{"formula": "alpha-Al2O3", "sg": "R-3c", "case": "Si on Al's site next to Zr on Al's site, in its lowest form at each charge", "xc": "r2SCAN meta-GGA", "remark": "the pair may not be bound; not checked against measurements", "charge-state +2 relaxation volume, Fermi level pinned to the valence band edge [Å³]": 8.7, "relaxation volume at charge +2, Fermi level at the bottom of the conduction band [Å³]": 24.6, "dE_f/dε_∥ ((001) biaxial strain, tension positive, charge state +2, EF = E_VBM) [meV/%]": -95, "strain sensitivity of the defect formation energy under [100] uniaxial tensile stress, signed minimum over orientations (q = +2, Fermi level at VBM) [meV/%]": -34, "formation energy change per unit tensile strain under [100] uniaxial stress, highest value over orientations, q = +2, EF at the valence band maximum [meV/%]": -32}
{"formula": "bare (110)-oriented tungsten surface", "case": "O atom (in C4H10AlO; bonded to C and Al, and to W of the surface) of the adsorbed product of the step AlMe2(OiPr) → AlMe(OiPr)* + Me*, θ = 0.88 nm⁻²", "xc": "RPBE ΔSCF on r²SCAN+rVV10 geometries", "remark": "not checked against measurements; the product may have lower forms", "core-level O 1s binding-energy shift (relative to O bonded to C and Al in gaseous AlMe2(OiPr), after adding the adsorbate-free surface's work function) [eV]": -0.36}
{"formula": "ZB GaAs", "case": "beryllium–gallium defect pair (Be_Ga–Ga_As), charge -1, atom: Ga with 3 Ga at 2.38 Å, part of the defect", "xc": "r2SCAN meta-GGA", "ground-state partial charge on gallium from Bader analysis [e]": 0.06, "defect-induced change in the Bader charge on gallium [e]": -0.61}
{"formula": "TiN(111) with a full NH adlayer extending the nitrogen sublattice", "case": "O atom (bonded to C and Hf; accepting an H bond from N; one of 4 alike) of intact adsorbed Hf(OMe)4, θ = 1.08 nm⁻²", "xc": "r²SCAN+rVV10", "remark": "an idealized termination", "internuclear distance of the oxygen-carbon bond [Å]": 1.40, "internuclear distance of the oxygen-hafnium bond [Å]": 2.07, "H···acceptor distance of the hydrogen bond accepted from N [Å]": 1.75, "perpendicular height above the outermost heavy atom of the adsorbate-free substrate [Å]": 2.4}
{"formula": "α-quartz GeO₂", "case": "aluminum–hydrogen defect pair (Al_Ge–Hᵢ), charge +1, spin 1/2, about C1 symmetry, nucleus: Al with 4 O at 1.69 to 1.82 Å, part of the defect, 1.82 Å from the atom with the most spin", "xc": "r²SCAN on HSE06 geometries", "remark": "HSE06, which gave the structure, may spread the hole too far", "²⁷Al nuclear quadrupole coupling constant (NQCC) [MHz]": -14.4, "spin-up minus spin-down electron count in the atom's Voronoi cell [electrons]": -0.015}
{"formula": "amorphous ternary oxide containing indium and zinc in a mole ratio of 1 to 3", "case": "Zn atom (with a share of the trapped electrons; neighbours O at 2.03 and 2.10 Å; H at 1.58 Å; nearest metal Zn at 2.66 Å; 1.28 Å from the defect) at an O vacancy holding one H (charge -1; as H on metal; the missing O was bonded to 1 In and 3 Zn; nearest metals Zn at 1.3 Å, In at 2.0 Å, Zn at 2.1 Å, Zn at 2.3 Å and Zn at 3.1 Å)", "xc": "r2SCAN meta-GGA", "remark": "not checked against measurements; a learned potential made the glass; it may ionize in a larger cell; metals trap two of the electrons, and in HSE06 such forms are almost never as stable as charge +1; without the cell's charged background, about 0.2 eV higher per unit of positive charge; with the core hole its sign may differ", "initial-state zinc 1s core-electron binding energy minus its mean value in the film without defects [eV]": 1.48, "ΔEB(Zn 1s, initial state) with respect to the same site in the defect-free cell [eV]": 1.12}
{"formula": "a single Sn adatom at an A step (with a square microfacet) of Ag(111)", "xc": "RPBE", "total-energy difference, adatom at the base of the step minus adatom on the terrace [eV]": -0.664}
{"formula": "aqueous oxidation of the Si-C bond in Si(OH)₂F-CH₂SiH₃, a cluster model of SiC or SiCO, by the HO₂⁻ anion", "case": "3 additional explicit water molecules, 1 M etchant, stepwise oxidation", "xc": "B3LYP-D4/C-PCM", "remark": "this method missed its lab check", "free energy difference at 25 °C between the two points that fix the ωB97M-V barrier (upper minus lower) [kJ mol⁻¹]": 115.4}
{"formula": "the reaction CF* → C* + F* on Ir(100)", "xc": "harmonic transition-state theory on rev-vdW-DF2", "remark": "this method missed its lab check on barriers", "base-10 logarithm of the forward reaction rate constant in s⁻¹ at 200 °C": -0.5, "base-10 logarithm of the forward reaction rate constant in s⁻¹ at 300 °C": 1.8, "base-10 logarithm of the forward reaction rate constant in s⁻¹ at 400 °C": 3.5, "log10(k_rev/s⁻¹) at 300 °C, per site at unit coverages": 1.5}
{"formula": "a 6-atom Ni cluster on monolayer 1T-PtSe2", "case": "unreacted with the surface", "xc": "r²SCAN+rVV10", "remark": "this method missed its lab check; a larger cell may hold a lower, longer shape; rests on an intact structure that is metastable against reacting with the surface; the flat form isn't level", "heaped or upright minus flat-lying energy difference [eV]": -0.48}
{"formula": "amorphous ternary oxide containing gallium and zinc in a mole ratio of 1 to 5", "case": "Zn atom (bonded to 5 O at 2.01 to 2.18 Å), melt-quench model no. 4, without defects", "xc": "r2SCAN meta-GGA", "remark": "such values missed their lab check; a learned potential made the glass", "⁶⁷Zn NQCC (C_Q) [MHz]": 14.5, "electric-field-gradient (EFG) asymmetry η": 0.61}
{"formula": "otherwise H-covered Si(001)-2×1, with its top layer of Ge", "case": "reaction GeH2C4H9* → GeH3* + CH2C(CH3)2(g) (β-hydride elimination; the group's β H atom goes to the Ge atom that bore the alkyl) at the two atoms of one dimer (Ge-GeH2C4H9 and Ge-H), cell area 2.36 nm²", "xc": "RPBE//r²SCAN+rVV10", "remark": "not checked against measurements", "energy barrier [eV]": 3.29, "activation barrier for the reverse reaction, starting from the adsorbed products [eV]": 2.49}
{"formula": "Mo(110)-(2×1)-O surface, 0.5 ML O in threefold hollows", "case": "band of the symmetric N-C stretch of CH3 bonded to N (one mode per cell) at the reacting site after the step SiMe3(NMe2) → SiMe3* + NMe2*, 1.1 nm² surface cell", "xc": "DFT (PBEsol)", "remark": "the product may have lower forms", "d_avg of the bonds involved in the stretching mode [Å]": 1.461}
{"formula": "polar Pca2_1 ZrO₂(001) slab between the (110) faces of two tungsten electrodes shorted together", "case": "8 cation planes thick, bcc W strained to fit the film, abrupt single-domain model, polarization counted from cubic fluorite, with 1/2 O added and 1/2 H added for each outermost cation at its top interface, polarized away from the top interface", "xc": "r²SCAN+rVV10", "remark": "not checked against measurements", "normal component of the electric field within the film (negative if directed against the polarisation) [MV/cm]": 2.6}
{"formula": "baddeleyite-type HfO₂", "case": "carbon–silicon defect pair (C_O–Si_Hf), O site, CN = 3 (Hf), d_avg = 2.08 Å, M = 1 μB (q = +3), 0 μB (q = +2)", "xc": "r2SCAN meta-GGA", "remark": "it has rearranged away from the named sites; the host also self-traps holes; such barriers missed their lab check, and real ones can be far lower", "classical hole capture barrier at charge +2 from the configuration coordinate diagram [eV]": 0.05, "Marcus hole-capture barrier, q = +2 [eV]": 0.06}
{"formula": "non-crystalline In–Ga–Zn oxide with [In]:[Ga]:[Zn] = 1:2:1", "case": "metal with a share of the trapped electrons at interstitial H (charge -1; with two electrons trapped on metals)", "xc": "LAK on r²SCAN geometries", "remark": "such values missed their lab check, which had only other elements; a learned potential made the glass; some sites may ionize in a larger cell; most sites include a lasting rearrangement of the glass; most sites are probably less stable than at charge +1", "average magnitude of C_Q = e²qQ/h for ¹¹⁵In over the 4 sites with In–O coordination number 5 [MHz]": 334}
{"formula": "GaP(110) at zero adsorbate coverage", "case": "etch step *GaCl + HCl(g) → *GaCl-Cl + H (on 1 P), where Cl is shared with Ga (HCl splitting its H-Cl bond; once the site has reacted with 1 HCl), 1.25 nm² supercell", "xc": "r²SCAN+rVV10", "remark": "not checked against measurements", "initial-state adsorption energy E_ads (negative values indicate binding) [eV]": -0.76, "energy of the product relative to the separated reactants [eV]": -0.59}
{"formula": "non-crystalline In–Ga–Zn oxide with [In]:[Ga]:[Zn] = 2:3:1", "case": "O atom (bonded to 1 In and 2 Ga; 2.69 Å from the defect) at an O vacancy holding two H (charge 0; as two H on metals; the missing O was bonded to 1 In, 2 Ga and 1 Zn; nearest metals Ga at 2.0 Å, Ga at 2.2 Å, In at 2.3 Å, Zn at 2.8 Å and Ga at 3.4 Å)", "xc": "HSE06 on r²SCAN geometries", "remark": "such values missed their lab check; a learned potential made the glass", "¹⁷O quadrupolar coupling constant C_Q [MHz]": 5.28}
{"formula": "interstitial O near the interface of amorphous Al2O3 on amorphous In3GaZn2O8", "case": "5.0 Å into the amorphous Al2O3 from interface 2, bonded to 2 Al + 1 O at charge 0, bonded to 3 Al at charge -2, Fermi level at the VBM of amorphous In3GaZn2O8, against O2 molecules", "xc": "r2SCAN meta-GGA", "remark": "one site in one model; its depth differs with its charge; not checked against measurements", "formation energy of the defect with charge q = -1 [eV]": 1.95, "formation energy of the defect with charge q = -2 [eV]": 2.52}
{"formula": "4H-SiC", "sg": "P6₃mc", "case": "silicon–fluorine defect pair (Si_C–Fᵢ), 4H polytype, charge 0, spin 1/2, on the hexagonal site of C, about Cs symmetry, nucleus: Si with 3 C at 1.87 to 1.88 Å and 1 Si at 2.18 Å, 2.18 Å from the atom with the most spin, mean of 2 alike", "xc": "PBEsol on HSE06 geometries", "remark": "this charge is never the stable one; the isotropic part lacks core polarization", "isotropic hyperfine constant a(²⁹Si) [MHz]": -4.13, "axial spin-dipolar term b of the ²⁹Si A-tensor (A∥ = a_iso + 2b) [MHz]": -2.73}
{"formula": "reactant complex of the gas-phase reaction HfCp2Cl2 + Si(NH2)4 → Hf(NH2)Cp2Cl + SiCl(NH2)3", "case": "singlet; second reactant: a molecular model of an amino group; surface modeled: silicon nitride", "xc": "ωB97X-D3(BJ)", "S_rel (298 K, 1 bar, separated reactants as zero) [J/(mol K)]": -183.3, "q_Hirshfeld (first reactant fragment) [e]": -0.12}
{"formula": "CdMg₃Te₄", "sg": "P4̄3m", "case": "substitutional sodium impurity at the magnesium site (Na_Mg), ordered alloy", "xc": "r²SCAN+rVV10 with HSE06 band edges + a polaron self-interaction correction", "remark": "spin-orbit coupling matters here, and is left out; not converged with the cell's size; the host's gap may be too narrow; this method missed its lab check", "(0/-) acceptor level above the valence band [eV]": 0.68, "(0/-) acceptor level below the conduction band [eV]": 2.08}
{"formula": "rock salt AlN with Sb on 8.33% of the cation sites", "case": "stress-free, one quasi-random Al44Sb4N48 cell", "xc": "r²SCAN+rVV10", "ECN(Al)": 5.6, "d_mean(Al), bond length [Å]": 2.032, "ECN(Sb)": 5.4, "d_mean(Sb), bond length [Å]": 2.245, "ECN(N)": 5.5, "d_mean(N), bond length [Å]": 2.040}
{"formula": "amorphous HfO2 on monolayer WSe2", "case": "Se atom (bonded to 3 W at 2.50 Å; 3.5 Å from the defect's centre; 1.4 Å into the monolayer WSe2 from the other interface) at a Se vacancy (charge -1; spin moment 1 μB; 1.6 Å into the monolayer WSe2 from the interface) in a stack", "xc": "r²SCAN ΔSCF on HSE06+D3(BJ) geometries", "remark": "atoms' shifts narrowly missed their lab check; one small model of the interface; the mean of any spin-split line", "Se 3d binding-energy shift relative to the defect-free monolayer WSe₂ mean line [eV]": -0.54}
{"formula": "an O vacancy holding one H in amorphous In-Sn oxide (In:Sn = 1:1)", "case": "Fermi level at the conduction band minimum, against ½O2 and ½H2", "xc": "HSE06 (relaxed in HSE06)", "remark": "a learned potential made the glass; not checked against measurements; some of its traps are shallow in r2SCAN, and may ionise in a larger cell; at some sites another trap is over 1 eV lower", "σ of the defect formation energy E^f over all sampled sites for q = -1 [eV]": 0.83}
{"formula": "zircon-type ZrSiO₄", "case": "aluminum–hydrogen defect pair (Al_Si–Hᵢ), charge +1, spin 1/2, about C1 symmetry, nucleus: O with 1 Si at 1.63 Å and 2 Zr at 2.13 to 2.34 Å, 2.68 Å from the atom with the most spin", "xc": "r²SCAN on HSE06 geometries", "¹⁷O nuclear quadrupole coupling e²Qq/h [MHz]": 2.81, "spin-up minus spin-down electron count in the atom's Voronoi cell [electrons]": 0.078}
{"formula": "O-deficient, C-doped monoclinic ZrO₂ (P21/c), 3.12% of anion sites holding C and 3.12% of O sites empty for charge neutrality", "case": "σ = 0, Zr₃₂C₂O₆₀ supercell", "xc": "HSE06 hybrid DFT", "remark": "not checked against measurements", "smallest pseudocubic lattice constant [Å]": 5.167, "pseudocubic lattice parameter bpc, with apc ≤ bpc ≤ cpc [Å]": 5.202, "longest edge of the pseudocubic cell [Å]": 5.338}
{"formula": "the reaction CCHCHCC* → CHCHC* + C2* on Al/Cu-terminated η2-CuAl(001) (axes b < c < a)", "xc": "RPBE//rev-vdW-DF2", "energy barrier for the surface reaction from the adsorbed initial state [eV]": 2.07}
{"formula": "gas-phase adduct of Hf(CH₃O)I₃ with CH₃OH preceding protonolysis to Hf(CH₃O)₂I₂ and HI", "case": "multiplicity = 1", "xc": "PW6B95-D3(BJ)//ωB97X-D3(BJ)", "remark": "not checked against measurements", "ΔH_298 with respect to the isolated reactants [kJ mol⁻¹]": -80.7}
{"formula": "interstitial H in amorphous Sn-Zn oxide (Sn:Zn = 1:1)", "case": "Fermi level at the conduction band minimum, against ½H2", "xc": "HSE06 (relaxed in HSE06)", "remark": "a learned potential made the glass; not checked against measurements", "σ of the defect formation energy E^f over all sampled sites for q = +1 [eV]": 0.17, "standard deviation of the formation energy over sites in charge state -1 (only hydride configurations counted for charge -1) [eV]": 0.28}
{"formula": "H-covered Ru(0001) (θ = 1 ML, fcc sites)", "case": "F atom (bonded to C; one of 2 alike) of intact adsorbed CF2, θ = 0.99 nm⁻²", "xc": "PBEsol ΔSCF on r²SCAN+rVV10 geometries", "remark": "its lab check passed, but had no case like this; at best metastable, as a reacted form is lower; a bond of the surface opens", "F 1s BE (vs. EF, one-point calibration to experiment) [eV]": 685.84}
{"formula": "gaseous RuCl2(CO)", "case": "name: carbonyldichlororuthenium", "xc": "binary-encounter-Bethe (BEB) theory on G0W0 levels//ωB97X-D3(BJ)", "remark": "not checked against measurements", "10 eV total electron ionisation (EI) cross-section [Å²]": 0.0280, "12 eV total electron ionisation (EI) cross-section [Å²]": 0.474, "15 eV total electron ionisation (EI) cross-section [Å²]": 2.48, "20 eV total electron ionisation (EI) cross-section [Å²]": 5.85, "30 eV total electron ionisation (EI) cross-section [Å²]": 10.6, "50 eV total electron ionisation (EI) cross-section [Å²]": 14.4}